Computed values

r2SCAN, Reuss's bound at 300 K gives LiCa3Al6O12 (R3m) a Reuss bulk modulus at 300 K by r2SCAN of 46.1 GPa.

r2SCAN+rVV10 predicts that RuRh3In4 (Im-3m) has a bulk modulus of 183 GPa.

r2SCAN meta-GGA gives WIrB4 (P-6m2) a volume of 9.4 Å³/atom.

r2SCAN meta-GGA gives Sr3PbO4 (I-43m) an electron mass in the lightest direction of 0.68 mₑ, an electron mass in the heaviest direction of 0.68 mₑ, an electrons' distance to the next band at their edge of 0.00 eV, an electrons' least distance to the next band, among the states near their edge of 0.00 eV, a distance from the electrons' edge to the other spin's of 0.00 eV and a hole mass in the lightest direction of 0.30 mₑ.